r²SCAN+rVV10 gives a t-HfO₂ (112) slab in vacuum (P42/nmc, 8 cation layers) (orientation given for a 3.6 × 3.6 × 5.2 Å bulk cell, 1 × 2 nitrogen atoms replacing 1 × 3 oxygen atoms per 36 Å² cell on each face) (remark: not checked against measurements; the film left that phase as it relaxed, and what it became depends on the search) an ECoN in cation layer 1 (numbered from the side with the higher vacuum level) of 4.8, an ECoN in cation layer 2 (numbered from the side with the higher vacuum level) of 6.0, an ECoN in cation layer 3 (numbered from the side with the higher vacuum level) of 6.3, an ECoN in cation layer 4 (numbered from the side with the higher vacuum level) of 6.0, an ECoN in cation layer 5 (numbered from the side with the higher vacuum level) of 6.0 and an ECoN in cation layer 6 (numbered from the side with the higher vacuum level) of 6.3.
r²SCAN+rVV10 predicts that a free-standing (001) slab of polar orthorhombic (Pca21) Hf₀.₅Zr₀.₅O₂ with 2 cation layers (polar along c, Hf and Zr ordered in alternate layers, positive face with 2 adsorbed H₂O minus 1 H⁺, negative face with 2 adsorbed H₂O plus 1 H⁺, all per 26 Å²) (remark: not checked against measurements) has an effective co-ordination number of cation layer 1, counting inwards from the face with positive bound polarisation charge of 6.7 and an effective co-ordination number of cation layer 2, counting inwards from the face with positive bound polarisation charge of 6.8.
r²SCAN+rVV10 gives a slab model of the monoclinic ZrO₂ (100) surface (P21/c, free-standing, 3 cation layers) (clean surface) (remark: not checked against measurements) an ECoN in cation layer 1 (numbered from the side with the higher vacuum level) of 5.3, an ECoN in cation layer 2 (numbered from the side with the higher vacuum level) of 6.6 and an ECoN in cation layer 3 (numbered from the side with the higher vacuum level) of 4.5.
r²SCAN+rVV10 predicts that a (100)-cut slab of θ-Al₂O₃ (C2/m) with 5 cationic layers and vacuum on both sides (orientation given in the axes of a 11.8 × 2.9 × 5.6 Å cell, both faces clean) (remark: not checked against measurements) has an ECoN in cation layer 1 (numbered from the side with the higher vacuum level) of 4.2, an ECoN in cation layer 2 (numbered from the side with the higher vacuum level) of 4.8, an ECoN in cation layer 3 (numbered from the side with the higher vacuum level) of 4.9, an ECoN in cation layer 4 (numbered from the side with the higher vacuum level) of 4.9 and an ECoN in cation layer 5 (numbered from the side with the higher vacuum level) of 4.5.